Q: What does rev-vdW-DF2 give for the reaction Mo((CH3)3CN)2(CH3NCH2)(N(CH3)2)* → Mo((CH3)3CN)2(N(CH3)2)* + CH3NCH2* on Mo/Si-terminated tetragonal MoSi2(110) (remark: the barrier may be too low, as DFT didn't follow the whole path)?
A: The length of the breaking Mo-N bond in the transition state is 3.35 Å, the modulus of the imaginary harmonic frequency of the transition structure on a rigid slab is 60 cm-1, the q_ads(TS), net Bader charge is -0.76 e and the zero-point vibrational energy correction to the forward reaction barrier is -0.01 eV.